First-principles data

[DFT (r2SCAN)] In12 La4 Pd1 (Im-3m, cubic): interband part of Im ε(ω) at a photon energy of 3 eV = 8.8, interband part of Im ε(ω) at a photon energy of 5 eV = 8.4
[DFT (r2SCAN)] Ac2 Mg6 Si3 (P-62m, hexagonal): interband part of Im ε(ω) at a photon energy of 3 eV = 20, interband part of Im ε(ω) at a photon energy of 5 eV = 4.6
[DFT (r2SCAN)] Cr3 Mn1 (P4/mmm, tetragonal): interband part of Im ε(ω) at a photon energy of 3 eV = 18, interband part of Im ε(ω) at a photon energy of 5 eV = 11
[DFT (r2SCAN)] Ag2 Al1 In1 Pd2 Zr2 (P-4m2, tetragonal): interband part of Im ε(ω) at a photon energy of 3 eV = 11, interband part of Im ε(ω) at a photon energy of 5 eV = 12
[DFT (r2SCAN)] Gd2VZnAs2O2 (P-4m2): interband part of Im ε(ω) at a photon energy of 3 eV = 6.0, interband part of Im ε(ω) at a photon energy of 5 eV = 8.7
[r²SCAN+rVV10] In1 Se3 Sn2 (Immm, orthorhombic): interband part of Im ε(ω) at a photon energy of 3 eV = 19, interband part of Im ε(ω) at a photon energy of 5 eV = 5.0
[DFT (r2SCAN)] Al1 Si3 Sr4 (Pmm2, orthorhombic): interband part of Im ε(ω) at a photon energy of 0.5 eV = 4.8, interband part of Im ε(ω) at a photon energy of 0.75 eV = 7.3, interband part of Im ε(ω) at a photon energy of 1 eV = 11, interband part of Im ε(ω) at a photon energy of 1.25 eV = 9.6, interband part of Im ε(ω) at a photon energy of 1.5 eV = 10, interband part of Im ε(ω) at a photon energy of 2 eV = 10
[DFT (r2SCAN)] Sb2 Ta3 V3 (R32, rhombohedral): interband part of Im ε(ω) at a photon energy of 0.5 eV = 79, interband part of Im ε(ω) at a photon energy of 0.75 eV = 50, interband part of Im ε(ω) at a photon energy of 1 eV = 37, interband part of Im ε(ω) at a photon energy of 1.25 eV = 36, interband part of Im ε(ω) at a photon energy of 1.5 eV = 35, interband part of Im ε(ω) at a photon energy of 2 eV = 30
[DFT (r2SCAN)] C5 Hf6 O1 (C2/m, monoclinic): interband part of Im ε(ω) at a photon energy of 3 eV = 8.2, interband part of Im ε(ω) at a photon energy of 5 eV = 8.1
[DFT (r2SCAN)] In2 La3 Mg7 (R-3m, rhombohedral): interband part of Im ε(ω) at a photon energy of 0.5 eV = 78, interband part of Im ε(ω) at a photon energy of 0.75 eV = 47, interband part of Im ε(ω) at a photon energy of 1 eV = 42, interband part of Im ε(ω) at a photon energy of 1.25 eV = 37, interband part of Im ε(ω) at a photon energy of 1.5 eV = 32, interband part of Im ε(ω) at a photon energy of 2 eV = 18
[DFT (r2SCAN)] Al2 Cu9 Nd1 (I41/amd, tetragonal): interband part of Im ε(ω) at a photon energy of 3 eV = 8.4, interband part of Im ε(ω) at a photon energy of 5 eV = 6.4
[r²SCAN+rVV10] LaYSb (P4/nmm): interband part of Im ε(ω) at a photon energy of 0.5 eV = 17, interband part of Im ε(ω) at a photon energy of 0.75 eV = 20, interband part of Im ε(ω) at a photon energy of 1 eV = 22, interband part of Im ε(ω) at a photon energy of 1.25 eV = 17, interband part of Im ε(ω) at a photon energy of 1.5 eV = 13, interband part of Im ε(ω) at a photon energy of 2 eV = 11